PBE predicts that InAlSb2 (R3m) has a calculated electronic band gap of 0.47 eV.